Calculated properties

Crystal, Symmetry, Case, Method, Remark, Result
MoP2, P6/mmm, -, N12-SX, doubtful, average vF 7.391 10⁵ m/s
Fe2Ni3Ge, P-3m1, 1.5 GPa, r²SCAN, -, mean density of states in a window of roughly ±0.4 eV centred on EF 0.684 states/eV per atom; spin polarization near the Fermi level -48.92 %; largest local magnetic moment (spin contribution) 2.938 Bohr magnetons
MnPd11, Immm, ISPIN = 1, GGA-PBEsol, -, lattice parameter a 3.834 angstrom; lattice constant b 7.685 angstrom; lattice constant c 11.58 angstrom; density ρ 11.93 g/cc; average nearest-neighbor distance ⟨dNN⟩ 2.674 angstrom
Sc6In2CN, P4/mmm, +0.75% shear strain between [110] and [001], r²SCAN, -, mean density of states in a window of roughly ±0.2 eV centred on EF 0.370 states/eV per atom; strain energy per atom 0.286 meV atom⁻¹; shear stress 0.669 GPa
HfVMo2N4, P3m1, -0.5% isotropic strain within the (0001) plane, r²SCAN, -, lattice parameter a 2.871 angstrom; lattice constant c 11.24 angstrom; density ρ 9.874 g/cc; average nearest-neighbor distance ⟨dNN⟩ 2.146 angstrom; shortest N–neighbor distance in the first coordination shell 2.077 angstrom; maximum distance from N to its first-shell neighbors 2.255 angstrom
Ruddlesden–Popper Sr3Ru2O7, I4/mmm, "-2.4% biaxial strain parallel to (001), zero out-of-plane strain", r²SCAN, -, net spin moment 0.33 Bohr magnetons per atom
Zr2IrCo3, R-3m, -, AM05, doubtful: it includes the strain energy of another functional's geometry, enthalpy of formation -0.49 eV atom⁻¹
AsF3, P63/mmc, -, PET-OMat-S (machine-learned potential), -, V/N 11.0 Å³ per atom
In4Ga3AlP8, P-4m2, -, PET-OMat-S (machine-learned potential), -, min. optical phonon freq. at Γ (imag. as negative) 42.64 cm⁻¹
Ca2AuO2Cl, R-3m, -2% isotropic strain within the (0001) plane, HSE06+BSE, -, binding energy of the lowest zero-momentum exciton 0.704 eV; lowest optically allowed excitonic transition energy 3.344 eV; refractive index at 589 nm including excitonic effects 2.303
MoIr, R-3m, -, r²SCAN, doubtful: two programs disagree under PBEsol, refractive index at 589 nm 3.994; optical extinction coefficient at a wavelength of 589 nm 4.868; optical extinction coefficient at a wavelength of 193 nm 2.879
AlPO4, P6422, -1% biaxial strain in the (0001) plane, r²SCAN, -, CBM effective mass 0.54 m0
Rb2PuCl6, P-3m1, -, PET-OMat-S (machine-learned potential), -, min. optical phonon freq. at Γ (imag. as negative) -25.74 cm⁻¹
SnGeSSe, Pmmn, -, PET-OMat-S (machine-learned potential), -, enthalpy of formation -0.31 eV atom⁻¹
Co4NiCu3, R-3m, -, GGA-PBEsol, -, lattice parameter a 4.965 angstrom; lattice constant c 12.16 angstrom; density ρ 9.305 g/cc; average nearest-neighbor distance ⟨dNN⟩ 2.483 angstrom; shortest Co–neighbor distance in the first coordination shell 2.483 angstrom; maximum distance from Co to its first-shell neighbors 2.483 angstrom
In3AlNAs3, P3m1, +1.2% biaxial strain in the (0001) plane, AM05, -, calculated energy gap 0.00 eV
C14H12N2O4, P-1, +1.6% isotropic strain within the (001) plane, rVV10, -, strain energy per atom 0.156 meV atom⁻¹; mean in-plane stress (negative in compression) 0.156 GPa
ReTe2, P63/mmc, -, r2SCAN+rVV10, -, calculated energy gap 0.00 eV
V2FeIr3, Cmmm, -, GGA-PBEsol, -, V/N 13.0 Å³ per atom
ScPt6Cd, P4/mmm, in the ScPt6Zn lattice, SevenNet-l3i5 (machine-learned potential), -, GH 74.97 GPa; isotropic Young's modulus in the Voigt–Reuss–Hill (VRH) scheme 203.5 GPa; C11 307.5 GPa; C12 204.9 GPa; C13 201.6 GPa; C33 303.6 GPa
Al4NSb3, Cm, -, r²SCAN, -, mean distance d_avg of the 4 nearest atoms from the N site 2.395 angstrom
C2HCl5, Pnma, +2.4% uniaxial strain along [001], DFT-LDA, -, hole effective mass mh* harmonically averaged over directions 3.907 m0
InGa7Te3Se5, P3m1, -, r2SCAN50, -, calculated energy gap 3.30 eV
Ti3Sb4, I4/mmm, -, GGA-PBEsol, -, mean density of states in a window of roughly ±0.2 eV centred on EF 0.773 states/eV per atom